First-principles data

We ran HSE06 on Ca_Mg (14-fold site) in Mg3Ag4Al (I4/mmm) (1 in 15) and found that its substitution energy is 0.46 eV.
We ran MACE-MPA-0 (machine-learned potential) on Rb2TcBr2I4(001) (C2/m) (12.6 Å film) and found that its surface energy is 0.03 J/m2.
We ran HISS on V4AuC2S (P-6m2) and found that its density of states within about 0.2 eV of the Fermi level is 0.456 states/eV per atom.
When Zn_Ag in PtAg2Cu3 (Pmmm) (1 in 12) is calculated with r²SCAN, the density of states within about 0.4 eV of the Fermi level is 0.309 states/eV per atom.
When Ge (P43212) is calculated with optB88-vdW, the computed band gap is 0.41 eV.
We ran PBEsol on V_Ge[0] (site 8 of 11) in ordered Sn0.0625Ge0.9375 (Amm2) (32-atom cell, Sn-rich) (remark: doubtful) and found that its defect formation energy is 2.26 eV.
When RhCu5(10-10) (R32) (7.6 Å film) is calculated with GAM, the density of states within about 0.2 eV of the Fermi level is 0.465 states/eV per atom.
We ran r²SCAN on Ti2W2CoPt3Si8 (C2/m) and found that its density is 9.644 g/cm³, its mean distance to the nearest neighbour is 2.424 Å, its lattice constant a is 9.696 Å, its lattice constant b is 6.746 Å, its lattice constant c is 8.501 Å and its β of the conventional cell is 124.4 °.
We ran r2SCAN+rVV10 on Na2BeGeSe4 (I-4) and found that its computed widest gap near the Fermi level is 2.319 eV and its computed gap between filled and empty levels is 2.319 eV.
When Ni_Ga in V2GaC MAX phase (1 in 8) is calculated with HSE06, the substitution energy is 0.93 eV.
When B substituting for Si in SiWO5 (C2/c) (1 in 4) is calculated with rev-vdW-DF2+U, the net spin moment of the cell is 0.994 μB and the largest spin moment on one atom is 0.091 μB.
When Zn_In (site 3 of 3) in ordered In0.75Ga0.25Se (Cm) (1 in 12) is calculated with LDA (remark: doubtful: it includes the strain energy of another functional's geometry), the substitution energy is 0.46 eV.
When the (010) surface of Au2AgIn2 (Pmmn) (9.3 Å film) is calculated with WC (remark: doubtful: it includes the strain energy of another functional's geometry), the surface energy is 0.94 J/m2.
When a thin (100)-oriented layer of SnAs (about 8 Å thick, with In for the outermost Sn) is calculated with LDA (remark: doubtful), the density of states within about 0.2 eV of the Fermi level is 0.385 states/eV per atom.
When Co5Ir7 (Cmmm) is calculated with HSE06 (remark: doubtful: the cell isn't fully relaxed), the computed band gap is 0.00 eV.
When TiPt(110) (P4/mmm) (9.8 Å film) is calculated with MEAM (force field), the surface energy is 2.87 J/m2.
When ordered AlP0.8Sb0.2 (I-4) is calculated with SCAN+rVV10 (remark: doubtful: it includes the strain energy of another functional's geometry), the energy of formation is -0.60 eV/atom.
We ran SevenNet-0 (machine-learned potential) on Cs2SbOF5 (I4mm) and found that its energy of formation is -2.44 eV/atom.
We ran MACE-MPA-0 (machine-learned potential) on VSnS4(110) (Imma) (7.4 Å film) and found that its surface energy is 0.21 J/m2.
We ran SCAN+rVV10 on Ti3Al7(110) (C2/m) (11.2 Å film) (remark: doubtful: it includes the strain energy of another functional's geometry) and found that its surface energy is 1.99 J/m2.
When Pd6Ag5Bi (Cmmm) is calculated with r²SCAN, the lattice constant a is 4.266 Å, the lattice constant b is 12.71 Å, the lattice constant c is 7.364 Å, the density is 11.54 g/cm³, the mean distance to the nearest neighbour is 2.775 Å and the shortest distance between two atoms is 2.751 Å.
We ran PBEsol on EuFCl(100) (P4/nmm) (6.0 Å film) and found that its electron affinity is 1.84 eV.
We ran HSE06 on P_Sb in Y3Cu3Sb4 (I-43d) (1 in 16) and found that its computed widest gap near the Fermi level is 0.650 eV and its computed gap between filled and empty levels is 0.650 eV.
When RaNaAgSiS4 (C2) is calculated with HSE06, the computed band gap is 3.09 eV.